Simulation summary

EAM (force field) gives Al2Cu in P-3m1 (+4.5% biaxial strain in the (11-20) plane) (remark: doubtful: it relaxed to a cell whose proportions differ from the given one's by over 8%) a lowest zone-center optical phonon frequency (negative if imaginary) of 73.81 cm-1.
MACE-MPA-0 (machine-learned potential) predicts that MoFe3Ge4 in R3 has a lowest zone-center optical phonon frequency (negative if imaginary) of 90.10 cm-1.
PET-MAD-S 1.6 (machine-learned potential) predicts that TiWO5 in Amm2, #38 has a lowest zone-center optical phonon frequency (negative if imaginary) of -377.8 cm-1.
PBEsol gives SnSi2O6 in C2 (+3% uniaxial strain along [100]) a lowest zone-center optical phonon frequency (negative if imaginary) of 103.3 cm-1.
SevenNet-0 (machine-learned potential) gives FeHI in P6_3/mmc, #194 (remark: not the ground state; doubtful: it relaxed to a cell whose proportions differ from the given one's by over 8%) a lowest zone-center optical phonon frequency (negative if imaginary) of 39.93 cm-1.
PET-MAD-S 1.6 (machine-learned potential) gives C3Si7 in R3m, #160 a lowest zone-center optical phonon frequency (negative if imaginary) of 99.66 cm-1.
PET-OMat-S (machine-learned potential) gives cuprite-type silver oxide (-1% (001) biaxial strain) a lowest zone-center optical phonon frequency (negative if imaginary) of 31.82 cm-1.
PET-OMat-S (machine-learned potential) predicts that Ag2ZnSiSe4 in I-4 has a lowest zone-center optical phonon frequency (negative if imaginary) of 26.24 cm-1.
r2SCAN predicts that alpha-cobalt sulfate (under an applied pressure of 1.5 GPa) has a lowest zone-center optical phonon frequency (negative if imaginary) of 95.85 cm-1.
PET-OMat-S (machine-learned potential) predicts that rock-salt titanium nitride in Fm-3m, #225 (+1.5% uniaxial deformation along [001]) has a lowest zone-center optical phonon frequency (negative if imaginary) of 447.3 cm-1.
GFN1-xTB (tight binding) gives SnSi3CGe3 in Cm, #8 a lowest zone-center optical phonon frequency (negative if imaginary) of 60.70 cm-1.
PET-OMat-S (machine-learned potential) gives ordered Ta0.5Nb0.5 in Cmmm, #65 a lowest zone-center optical phonon frequency (negative if imaginary) of 107.5 cm-1.